Crystal  Symmetry  Functional  Result
AgSbH2Cl8  C2/m  r2SCAN + SOC  valence spin splitting 0.00 meV; valence spin splitting coefficient α 0.00 eV Å; conduction spin splitting 0.00 meV; conduction spin splitting coefficient α 0.00 eV Å
TaFrTeO6  No. 149  r2SCAN + SOC  valence spin splitting 31 meV; valence spin splitting coefficient α 0.24 eV Å; conduction spin splitting 0.00 meV; conduction spin splitting coefficient α 0.06 eV Å
LTA-type zeolite SiO2  -  r2SCAN + SOC  valence spin splitting 0.00 meV; valence spin splitting coefficient α 0.00 eV Å; conduction spin splitting 0.00 meV; conduction spin splitting coefficient α 0.00 eV Å
SnRb2I2Br2  No. 139  r2SCAN + SOC  valence spin splitting 0.00 meV; valence spin splitting coefficient α 0.00 eV Å; conduction spin splitting 0.00 meV; conduction spin splitting coefficient α 0.00 eV Å
Li2NH  No. 62  r2SCAN + SOC  valence spin splitting 0.00 meV; valence spin splitting coefficient α 0.00 eV Å; conduction spin splitting 0.00 meV; conduction spin splitting coefficient α 0.00 eV Å
Li2Sc2TiS6  C2/m  r2SCAN + SOC  valence spin splitting 0.00 meV; valence spin splitting coefficient α 0.00 eV Å; conduction spin splitting 0.00 meV; conduction spin splitting coefficient α 0.00 eV Å
BaH4S3  No. 26  r2SCAN + SOC  valence spin splitting 0.00 meV; valence spin splitting coefficient α 0.10 eV Å; conduction spin splitting 0.00 meV
Fr2NaYCl6  Fm-3m  r2SCAN + SOC  valence spin splitting 0.00 meV; valence spin splitting coefficient α 0.00 eV Å; conduction split off energy 0.050 eV; conduction spin splitting 0.00 meV; conduction spin splitting coefficient α 0.00 eV Å
Ca6PoSe5  No. 12  r2SCAN + SOC  valence spin splitting 0.00 meV; valence spin splitting coefficient α 0.00 eV Å; conduction spin splitting 0.00 meV; conduction spin splitting coefficient α 0.00 eV Å
Ba2AuP3  P21/c  r2SCAN + SOC  valence spin splitting 0.00 meV; valence spin splitting coefficient α 0.00 eV Å; conduction spin splitting 0.00 meV; conduction spin splitting coefficient α 0.00 eV Å
CuCsBr2Cl  No. 139  r2SCAN + SOC  valence spin splitting 0.00 meV; valence spin splitting coefficient α 0.00 eV Å; conduction spin splitting 0.00 meV; conduction spin splitting coefficient α 0.00 eV Å
IrSeCl  No. 156  r2SCAN + SOC  valence spin splitting 340 meV; conduction spin splitting 330 meV
InGaBr4  P2/c  r2SCAN + SOC  valence spin splitting 0.00 meV; valence spin splitting coefficient α 0.00 eV Å; conduction spin splitting 0.00 meV; conduction spin splitting coefficient α 0.00 eV Å
ZrRb2IBr5  No. 107  r2SCAN + SOC  valence spin splitting 0.00 meV; conduction spin splitting 0.00 meV
AgSr2Br5  No. 15  r2SCAN + SOC  valence spin splitting 0.00 meV; valence spin splitting coefficient α 0.00 eV Å; conduction spin splitting 0.00 meV; conduction spin splitting coefficient α 0.00 eV Å
ZnTeO4  Pnc2  r2SCAN + SOC  valence spin splitting 0.00 meV; conduction spin splitting 0.00 meV
Th2N2Se  No. 194  r2SCAN + SOC  valence spin splitting 0.00 meV; valence spin splitting coefficient α 0.00 eV Å; conduction spin splitting 0.00 meV; conduction spin splitting coefficient α 0.00 eV Å
ordered Mg0.5Cd0.5S  No. 156  r2SCAN + SOC  valence spin splitting 0.00 meV; conduction spin splitting 0.00 meV
Tl2CsBS3  No. 11  r2SCAN + SOC  valence spin splitting 0.00 meV; valence spin splitting coefficient α 0.00 eV Å; conduction spin splitting 0.00 meV; conduction spin splitting coefficient α 0.00 eV Å
Pb4(CO3)Cl6·H2O  P21/m  r2SCAN + SOC  valence spin splitting 0.00 meV; valence spin splitting coefficient α 0.00 eV Å; conduction spin splitting 0.00 meV; conduction spin splitting coefficient α 0.00 eV Å
KTl2AsBr6  R-3  r2SCAN + SOC  valence spin splitting 0.00 meV; valence spin splitting coefficient α 0.00 eV Å; conduction spin splitting 0.00 meV; conduction spin splitting coefficient α 0.00 eV Å
Sr9As4S15  No. 160  r2SCAN + SOC  valence spin splitting 0.00 meV; conduction spin splitting 0.00 meV
CdBaRb2P2  No. 26  r2SCAN + SOC  valence spin splitting 0.00 meV; valence spin splitting coefficient α 0.16 eV Å; conduction spin splitting 0.00 meV
C6H3ONCl4  P-1  r2SCAN + SOC  valence spin splitting 0.00 meV; valence spin splitting coefficient α 0.00 eV Å; conduction spin splitting 0.00 meV; conduction spin splitting coefficient α 0.00 eV Å